Calculated properties

DFT-PBEsol run on CdZnHg2STe3 [Amm2] finished: transverse speed of sound in a polycrystal = 1.542 km/s, elastic Debye temperature = 165.5 K
PET-MAD-S 1.6 (machine-learned potential) run on monoclinic Cd8Zn2S2Te5Se3 [C2, No. 5] finished: transverse speed of sound in a polycrystal = 1.729 km/s, elastic Debye temperature = 186.4 K
DFT-PBEsol run on In2TeS [Pmn21] finished: transverse speed of sound in a polycrystal = 1.728 km/s, elastic Debye temperature = 189.5 K
PET-OMat-S (machine-learned potential) run on SnGe2SiSe4S4 [P2] finished: transverse speed of sound in a polycrystal = 1.833 km/s, elastic Debye temperature = 197.0 K
DFT-PBEsol run on Ru3Pd4 [C2/m] finished: transverse speed of sound in a polycrystal = 3.170 km/s, elastic Debye temperature = 436.9 K
PET-MAD-S 1.6 (machine-learned potential) run on La2Ru4Al3InB2 [I4mm] finished: transverse speed of sound in a polycrystal = 3.212 km/s, elastic Debye temperature = 411.2 K
PET-OMat-S (machine-learned potential) run on monoclinic Rb2KNaCu2As2 [Pm, No. 6] finished: transverse speed of sound in a polycrystal = 1.429 km/s, elastic Debye temperature = 154.9 K
PET-MAD-S 1.6 (machine-learned potential) run on Nb4Pd8TlInGa2 [Fmmm] finished: transverse speed of sound in a polycrystal = 1.985 km/s, elastic Debye temperature = 262.0 K
PET-MAD-S 1.6 (machine-learned potential) run on orthorhombic MgTi2CuZn2CdSi2 [Amm2, No. 38] finished: transverse speed of sound in a polycrystal = 2.908 km/s, elastic Debye temperature = 386.3 K
PET-OMAD-S (machine-learned potential) run on trigonal Ba6As4BiSb [P31m, No. 157] finished: transverse speed of sound in a polycrystal = 1.618 km/s, elastic Debye temperature = 160.7 K
DFT (r2SCAN) run on monoclinic Ta3Nb3Ga2N2 [Cm, No. 8] finished: transverse speed of sound in a polycrystal = 3.024 km/s, elastic Debye temperature = 413.6 K
MACE-MPA-0 (machine-learned potential) run on tetragonal Ta3Nb3W4Mo2 [I4/mmm, No. 139] finished: transverse speed of sound in a polycrystal = 2.445 km/s, elastic Debye temperature = 318.6 K